DFT results

Formula; Symmetry; Case; Theory; Result
InAl3As4; I-42m; -; PBE0; highest zone-centre vibration of the computed cell 376.1 cm⁻¹
Ag2CdSiS4; Pmn21; +2.4% shear strain between [010] and [100]; DFT (PBEsol); lowest optical phonon at the zone centre (negative if imaginary) 33.18 cm⁻¹
InAl3P3Sb; Pmm2; (001) biaxial strain, ε = +3%; DFT (r2SCAN); volume 24.5 Å³ per atom
Sc3AlO; Pmmm; -; rev-vdW-DF2; volume 17.0 Å³ per atom